Within transition-state theory on HSE06-D3(BJ)//r2SCAN+rVV10 with a ωB97M-V cluster correction, the reaction O-SiH(NMe2)2* + NH3 → O-Si(NH2)(NMe2)2* + H2 (co-reactant's ligand exchange; following O-H* + SiH(NMe2)3 → O-SiH(NMe2)2* + HNMe2; the grafted Si is bonded to one O of the surface) on α-cristobalite SiO2(101) surface with 4.9 single silanol groups/nm² (simulation box cross-sectional area: 1.63 nm2) (remark: r2SCAN+rVV10 missed its lab check on barriers; a higher saddle may lie on the way) is found to have a lg(r/s⁻¹) per vacant site for reaction from the gas phase at 100 °C and 1 Torr of -14.7, a lg(r/s⁻¹) per vacant site for reaction from the gas phase at 200 °C and 1 Torr of -11.3, a lg(r/s⁻¹) per vacant site for reaction from the gas phase at 300 °C and 1 Torr of -9.1, a lg(r/s⁻¹) per vacant site for reaction from the gas phase at 400 °C and 1 Torr of -7.5, a lg(k/s⁻¹) for passage over the barrier from the adsorbed state at 100 °C of -12.5 and a lg(k/s⁻¹) for passage over the barrier from the adsorbed state at 200 °C of -7.5.
Within transition-state theory on RPBE//r2SCAN+rVV10, the reaction SnH4(g) + H* → SnH3* + H2(g) (exchange with a surface group; the molecule's Sn atom gives one of its own H atoms to the leaving group, and takes the surface's) at a surface Si atom at a step's edge on hydrogen-terminated Si(001)-2×1 surface with SB steps in the non-rebonded configuration (slab model with a 4.73 nm² lateral cell) (remark: not checked against measurements) is found to have a log rate (base 10, s⁻¹ per free site) with the gas at 1 Torr as the initial state, at 400 °C of -11.3, a log rate (base 10, s⁻¹ per free site) with the gas at 1 Torr as the initial state, at 600 °C of -7.6, a log rate (base 10, s⁻¹ per free site) with the gas at 1 Torr as the initial state, at 800 °C of -5.2 and a log rate (base 10, s⁻¹ per free site) with the gas at 1 Torr as the initial state, at 1000 °C of -3.6.
Within transition-state theory on RPBE//r2SCAN+rVV10, the etch step (*C)3Si(OH) + H2O(g) → (*C)2Si(OH)2 + *CH (H2O breaking the Si-C back bond) on H/4H-SiC(0001) at a coverage of one H on every surface Si site (simulation box with 0.98 nm² in-plane area) (remark: r2SCAN+rVV10 missed its lab check on barriers; on the hexagonally stacked one of this polytype's two terraces) is found to have a log10 of the rate of passage through the TS in s⁻¹ per free site from the gas-phase reactant at 1 Torr and 25 °C of -54.8, a log10 of the rate of passage through the TS in s⁻¹ per free site from the gas-phase reactant at 1 Torr and 250 °C of -30.7 and a log10 of the rate of passage through the TS in s⁻¹ per free site from the gas-phase reactant at 1 Torr and 600 °C of -17.7.
The reaction AsH3(g) + Cl* → AsH2* + HCl(g) (exchange with a surface group; the molecule's H atom bonds to the surface group's Cl atom, and the rest of the molecule stays on the surface) at a surface In atom on otherwise clean InSb(110) (a neighbouring Sb bears H, 1.80 nm² cell) was studied in transition-state theory on ωB97M-V//r2SCAN+rVV10 (remark: not checked against measurements; a higher saddle may lie on the way; the barrier may be largely the molecule's release from another site), where its log rate (base 10, s⁻¹ per free site) with the gas at 1 Torr as the initial state, at 300 °C equals -10.4, its log rate (base 10, s⁻¹ per free site) with the gas at 1 Torr as the initial state, at 400 °C equals -8.4, its log rate (base 10, s⁻¹ per free site) with the gas at 1 Torr as the initial state, at 500 °C equals -6.9, its common logarithm of the rate constant in s⁻¹ for the adsorbed reactant to cross the barrier at 300 °C equals -6.0, its common logarithm of the rate constant in s⁻¹ for the adsorbed reactant to cross the barrier at 400 °C equals -3.2 and its common logarithm of the rate constant in s⁻¹ for the adsorbed reactant to cross the barrier at 500 °C equals -1.1.
The ligand transfer Cl* + HCOOH → HCOO* + HCl, which hands HCOO to a top Cu atom (originally bonded to 3 Cl) on (110) facet of CuCl (periodic surface cell, 1.60 nm² in area) was studied in transition-state theory on ωB97M-V//r2SCAN+rVV10 (remark: r2SCAN+rVV10 missed its lab check on barriers; a lower path may exist; the whole slab distorted, so it may not be the real surface), where its lg(r/s⁻¹) per free surface site at 150 °C, starting from the gas at a pressure of 1 Torr equals -9.2, its lg(r/s⁻¹) per free surface site at 250 °C, starting from the gas at a pressure of 1 Torr equals -7.2, its lg(r/s⁻¹) per free surface site at 350 °C, starting from the gas at a pressure of 1 Torr equals -5.8, its lg(k/s⁻¹) at 150 °C, reactant already adsorbed equals -3.0, its lg(k/s⁻¹) at 250 °C, reactant already adsorbed equals -0.1 and its lg(k/s⁻¹) at 350 °C, reactant already adsorbed equals 1.8.
The ligand transfer F* + BBr3 → Br* + BFBr2, which hands Br to a top Zr atom (originally bonded to 6 F) on β-ZrF4 (-111) surface (periodic surface cell, 1.80 nm² in area) was studied in transition-state theory on rev-vdW-DF2//r2SCAN+rVV10 (remark: r2SCAN+rVV10 missed its lab check on barriers), where its lg(r/s⁻¹) per free surface site at 150 °C, starting from the gas at a pressure of 1 Torr equals -1.0, its lg(r/s⁻¹) per free surface site at 250 °C, starting from the gas at a pressure of 1 Torr equals -0.7, its lg(r/s⁻¹) per free surface site at 350 °C, starting from the gas at a pressure of 1 Torr equals -0.4, its lg(k/s⁻¹) at 150 °C, reactant already adsorbed equals 6.5, its lg(k/s⁻¹) at 250 °C, reactant already adsorbed equals 7.6 and its lg(k/s⁻¹) at 350 °C, reactant already adsorbed equals 8.3.
The reaction O-H* + TiCl4 → O-TiCl3* + HCl (first ligand exchange) on hydroxylated MgO(111) with 13.1 bridging OH per nm² (slab model with a 0.91 nm² lateral cell) was studied in transition-state theory on RPBE//r2SCAN+rVV10 (remark: r2SCAN+rVV10 missed its lab check on barriers; a lower path may exist; the path was followed in a higher electronic state; the saddle may be that of another motion), where its log rate (base 10, s⁻¹ per free site) with the gas at 1 Torr as the initial state, at 200 °C equals -3.8, its log rate (base 10, s⁻¹ per free site) with the gas at 1 Torr as the initial state, at 300 °C equals -2.8 and its log rate (base 10, s⁻¹ per free site) with the gas at 1 Torr as the initial state, at 400 °C equals -2.1.
The reaction SiHCl3(g) + H* → SiHCl2* + HCl(g) (exchange with a surface group; the two bonds swap partners) at a surface Ge atom on hydrogen-passivated germanium (001) surface with 2×1 periodicity (slab model with a 2.56 nm² lateral cell) was studied in transition-state theory on RPBE//r2SCAN+rVV10 (remark: not checked against measurements), where its log rate (base 10, s⁻¹ per free site) with the gas at 1 Torr as the initial state, at 300 °C equals -18.9, its log rate (base 10, s⁻¹ per free site) with the gas at 1 Torr as the initial state, at 400 °C equals -15.7 and its log rate (base 10, s⁻¹ per free site) with the gas at 1 Torr as the initial state, at 500 °C equals -13.4.